Simulation summary

Calculations on a (1 1 0)-oriented silver(III) oxide surface (Fdd2, orthorhombic) (4.0 Å film) with DFT-r2SCAN yield a WF of 6.3 eV.